DFT results

- H$_4$MnNBr$_3$ [P6$_3$]: PBEsol+DMFT (remark: not the ground state) largest local d moment surviving at long times in the paramagnet 4.865 μB, max. d-shell μ$_{inst}$ 4.878 μB